Simulation summary

IrRh2In4 (10-11) surface (space group R-3m), 3.8 Å film
functional: MACE-MPA-0 (machine-learned potential)
γ_surf: 1.00 J m⁻²

Ba4CaAl5Sn (space group P-6m2), Zn on the Sn site, 1 in 4
functional: r2SCAN+rVV10
near-Fermi-level density of states (DOS, window half-width ≈ 0.4 eV): 0.382 states/eV per atom

YAg2Si2 (space group I4/mmm), neutral antisite Si on the Ag sublattice, 25-atom cell, from the pure elements
functional: DFT (PBEsol)
defect formation enthalpy ΔHf: 1.22 eV

PdNiAuIn2 (space group P3m1)
functional: DFT (r2SCAN)
near-Fermi-level density of states (DOS, window half-width ≈ 0.4 eV): 0.457 states/eV per atom

WMoC2 (100) surface (space group Imm2), 7.2 Å film
functional: DFT (r2SCAN)
remark: doubtful
near-Fermi-level density of states (DOS, window half-width ≈ 0.2 eV): 0.363 states/eV per atom

MgCu2Zn4 (0001) surface (space group R-3m), 12.4 Å film
functional: WC
vacuum work function: 3.67 eV

SrFeN2 (space group P21/c), (001) surface, 12.3 Å film
functional: r2SCAN+rVV10
near-Fermi-level density of states (DOS, window half-width ≈ 0.2 eV): 0.496 states/eV per atom

SrCa2Ga2 (space group I4/mmm), La on the Sr site, 1 in 5
functional: r2SCAN+SOC
near-Fermi-level density of states (DOS, window half-width ≈ 0.4 eV): 0.811 states/eV per atom

CsInBr3 (110) surface (space group Fm-3m), 8.0 Å film
functional: hybrid DFT (HSE06)
calculated direct band gap: 2.954 eV

MnCoPtAl (space group F-43m)
functional: SevenNet-0 (machine-learned potential)
formation enthalpy: -0.55 eV atom⁻¹

Zr2Nb2C3 (space group R-3m), neutral antisite Nb on the Zr sublattice, 28-atom cell
functional: DFT (PBEsol)
near-Fermi-level density of states (DOS, window half-width ≈ 0.4 eV): 0.517 states/eV per atom

Y5Sb3 (space group P63/mcm), As on the Sb site, 1 in 12
functional: OFR2
remark: doubtful: it includes the strain energy of another functional's geometry
substitution energy E_sub: -0.25 eV

Sr2CaMg3 (110) surface (space group P4/mmm), 11.5 Å film
functional: hybrid DFT (HSE06)
vacuum work function: 2.88 eV

Ni2Zr2Ge3 (space group P21/m), Mn on the Ni site, 1 in 8
functional: DFT (r2SCAN)
near-Fermi-level density of states (DOS, window half-width ≈ 0.4 eV): 0.424 states/eV per atom

CaMgYZn (space group F-43m)
functional: SevenNet-l3i5 (machine-learned potential)
Voigt–Reuss–Hill shear modulus: 17.30 GPa
Young's modulus E in the Hill approximation: 44.97 GPa
second-order elastic constant C11: 53.46 GPa
second-order elastic constant C12: 29.40 GPa
second-order elastic constant C44: 22.06 GPa
VRH Poisson's ratio: 0.300

ZrAuInSn (space group Pmmm), neutral antisite Zr on the Sn sublattice, 32-atom cell
functional: HISS
near-Fermi-level density of states (DOS, window half-width ≈ 0.4 eV): 0.361 states/eV per atom